Simulation summary

a-Al₂O₃ slab with 7.2 surface OH per nm², reaction O-H* + SiMe2(tBu)(NMe2) → O-SiMe2(tBu)* + HNMe2 (SiMe2(tBu)(NMe2) = (tert-butyl)(dimethylamino)dimethylsilane), slab cell with a surface area of 1.11 nm²
functional: ωB97M-V//r²SCAN+rVV10
remark: r2SCAN+rVV10 missed its lab check on barriers; one patch of a glass that a learned potential made; the saddle may be that of another motion; the slab has a lower form
reaction barrier from the adsorbed state: 1.17 eV
apparent activation energy relative to the separated reactants: 0.07 eV

amorphous Si₃N₄ film surface with NH₂ and NH site densities of 4.3 and 4.3 nm⁻², respectively, reaction PH3 → PH2* + H* (with the H going to the surface's N, opening one of the surface's Si-N bonds), slab cell with a surface area of 1.16 nm²
functional: HSE06-D3(BJ)//r²SCAN+rVV10
remark: r2SCAN+rVV10 missed its lab check on barriers; an unconfirmed saddle; its edge-sharing tetrahedra may be unusually reactive; one patch of a glass that a learned potential made; the saddle may be that of another motion; the slab has a lower form
reaction barrier from the adsorbed state: 1.00 eV
apparent activation energy relative to the separated reactants: 0.56 eV

alpha-cristobalite SiO₂ (101) surface, single silanol coverage 4.9 /nm², reaction O-Hf(NEt2)3* + H2S → O-Hf(NEt2)2(SH)* + HNEt2 (co-reactant's ligand exchange; following O-H* + Hf(NEt2)4 → O-Hf(NEt2)3* + HNEt2; the grafted Hf is bonded to one O and one OH of the surface), lateral cell area of 1.63 nm²
functional: ωB97M-V//r²SCAN+rVV10
remark: r2SCAN+rVV10 missed its lab check on barriers; a higher saddle may lie on the way; a lower path may exist
energy barrier measured from the adsorbed state: 0.98 eV
TS energy vs. separated reactants: 0.54 eV
activation energy of the reverse reaction starting from the adsorbed products: 1.26 eV

(100)-oriented Si₀.₅Ge₀.₅ with a 2×1 surface whose dimer atoms each carry one H, etch step (*Ge)2(*GeH)Si(OH) + H2O(g) → (*Ge)2Si(OH)2 + *GeH2 (H2O breaking the Si-Ge dimer bond), central Si with r(Si–O) = 1.66 Å and r(Si–Ge) = 2.39, 2.39, 2.46 Å before reaction, scissile bond 2.46 Å, A_cell = 1.22 nm²
functional: rev-vdW-DF2//r²SCAN+rVV10
remark: r2SCAN+rVV10 missed its lab check on barriers; one random arrangement of the alloy
activation energy Ea with respect to the adsorbed reactant state: 1.13 eV
ETS (relative to separated reactants): 0.70 eV
reverse barrier height: 1.54 eV

Si(111):H with one H per top Si, etch step (*Si)3SiH + Cl2(g) → (*Si)3SiCl + HCl(g) (Cl2 replacing H), A = 1.15 nm² per surface cell
functional: HSE06-D3(BJ)//r²SCAN+rVV10
remark: r2SCAN+rVV10 missed its lab check on barriers; a lower path may exist
energy barrier from the adsorbed state: 0.51 eV
ETS relative to the separated reactants: 0.26 eV
Ea,rev (from the adsorbed products): 3.19 eV
max_(i<j) (Ej − Ei) along the reaction path, including desorption: 0.51 eV

H-covered 4H-SiC(0001) with bilayer steps, apart from the reacting sites, reaction C2H5* → H* + C2H4(g) (β-hydride elimination; the group's β H atom goes to the C atom that bore the alkyl) at two neighbouring atoms of a step's edge (C-C2H5 and C-H), lateral cell area of 2.62 nm²
functional: ωB97M-V//r²SCAN+rVV10
remark: not checked against measurements; a lower path may exist
activation barrier: 3.78 eV
activation energy of the reverse reaction starting from the adsorbed products: 3.52 eV

Cu₂O(100) with 5.6 bridging OH per 100 Å² (model for the native oxide on copper), reaction O-H* + MoO2Br2 → O-MoO2Br* + HBr, slab cell with a surface area of 1.43 nm²
functional: HSE06-D3(BJ)//r²SCAN+rVV10
remark: r2SCAN+rVV10 missed its lab check on barriers; an electron probably moves on adsorption; the path was followed in a higher electronic state
reaction barrier from the adsorbed state: 0.76 eV

H-terminated Ge(100)-(2×1) (one H per dimer atom), etch step (*Ge)2(*GeH)GeH + HF(g) + HF(g) → (*Ge)2(*GeH)GeF + HF(g) + H2(g) (HF replacing H, with a second HF as the proton's relay), 1.28 nm² slab model
functional: HSE06-D3(BJ)//r²SCAN+rVV10 with a ωB97M-V cluster correction
remark: r2SCAN+rVV10 missed its lab check on barriers
activation energy Ea with respect to the adsorbed reactant state: 1.24 eV
ETS (relative to separated reactants): 0.78 eV
reverse barrier height measured from the adsorbed product state: 1.63 eV

clean Si0.75Ge0.25(001)-2×1, strained to the lattice of Si (−1.0%), reaction As (adatom) + Si (top layer) → As (top layer) + Si (adatom) (an adatom's exchange into the top layer), 2.36 nm² cell
functional: rev-vdW-DF2//r²SCAN+rVV10
remark: not checked against measurements; a bare dimer is flat rather than buckled in some state; one random arrangement of the alloy
activation barrier: 1.20 eV
activation energy of the reverse reaction: 1.17 eV

amino-functionalized HfO₂(001) (monoclinic phase, μ-NH₂ coverage 3.8/nm², μ-OH coverage 3.8/nm²), reaction aniline → NHPh* + H* (by N-H scission), slab cell with a surface area of 1.06 nm²
functional: ωB97M-V//r²SCAN+rVV10
remark: r2SCAN+rVV10 missed its lab check on barriers; the slab has a lower form
reaction barrier from the adsorbed state: 1.01 eV
apparent activation energy relative to the separated reactants: -0.09 eV

bare Mo(110), reaction butanal → C4H7O* + H* (by C-H scission), 1.12 nm² cell
functional: optB88-vdW//r²SCAN+rVV10
remark: r2SCAN+rVV10 missed its lab check on barriers
reaction barrier from the adsorbed state: 0.30 eV
apparent activation energy relative to the separated reactants: -1.96 eV

bare monoclinic ZrO2(-111), ligand transfer O* + Hacnac → O-H* + acnac* (acnac = 4-iminopent-2-en-2-olate), which hands acnac to a top Zr atom (originally bonded to 6 O), 1.33 nm² cell
functional: RPBE//r²SCAN+rVV10
remark: not checked against measurements; the barrier may be largely the molecule's release from another site
energy barrier from the adsorbed state: 0.55 eV
ETS relative to the separated reactants: 0.21 eV
activation energy of the reverse reaction: 0.24 eV

a-Ta₂O₅ slab with 4.7 surface OH per nm², reaction O-H* + Hf(NO3)4 → O-Hf(NO3)3* + HNO3, slab cell with a surface area of 1.27 nm²
functional: ωB97M-V//r²SCAN+rVV10
remark: r2SCAN+rVV10 missed its lab check on barriers; one patch of a glass that a learned potential made; the saddle may be that of another motion; the slab has a lower form
reaction barrier from the adsorbed state: 1.43 eV
apparent activation energy relative to the separated reactants: -1.18 eV

GaN(10-10), with one F on each top Ga and one H on each top N, etch step *GaF + *N + HF(g) + H2O(g) → *GaF-F + *N-H + H2O(g) (HF splitting its H-F bond over GaF and N, with H2O as the proton's relay), A = 0.99 nm² per surface cell
functional: HSE06-D3(BJ)//r²SCAN+rVV10
remark: not checked against measurements
energy barrier from the adsorbed state: 2.51 eV
ETS relative to the separated reactants: 1.31 eV
Ea,rev (from the adsorbed products): 0.15 eV

Ru(0001), with a quarter layer of O in hcp hollows (2×2), reaction Hf(NEtMe)4 → Hf(NEtMe)3* + NEtMe* (Hf(NEtMe)4 = tetrakis(ethylmethylamido)hafnium), 1.01 nm² cell
functional: r²SCAN+rVV10
remark: this method missed its lab check on barriers; crowded by its periodic images
reaction barrier from the adsorbed state: 0.17 eV
apparent activation energy relative to the separated reactants: -2.94 eV

bare C54-TiSi2(001), reaction C3H9Si* + H2O → C3H10OSi + H* at a full inhibitor layer of (dimethylamino)trimethylsilane (bound by SiMe3(NMe2) → SiC3H9* + C2H6N*; 1.3 per nm²), 1.57 nm² cell
functional: optB88-vdW//r²SCAN+rVV10
remark: r2SCAN+rVV10 missed its lab check on layers' densities and losses; a higher saddle may lie on the way; the slab has a lower form
reaction barrier from the adsorbed state: 0.51 eV
apparent activation energy relative to the separated reactants: -0.13 eV